First-principles data

According to HSE06, a Pt interstitial defect (Pt_i) in A-lanthanum oxide (remark: this charge state isn't settled) has a shortest Pt–La bond length, q = -2 of 2.66 Å.